[DD-PBE0 on HSE06 geometries] GaN, Fe_i, charge +1, spin 3/2, about C3v symmetry, nucleus: N with 4 Ga at 1.94 to 2.09 Å and 1 Fe at 2.11 Å, 2.11 Å from the atom with the most spin, mean of 3 alike: ¹⁴N Fermi contact hyperfine constant = 4.03 MHz, dipolar hyperfine coupling T of ¹⁴N (A∥ = A_iso + 2T) = 0.43 MHz, ¹⁴N quadrupole coupling constant e²qQ/h = 0.47 MHz, Voronoi spin population of the atom = 0.034 electrons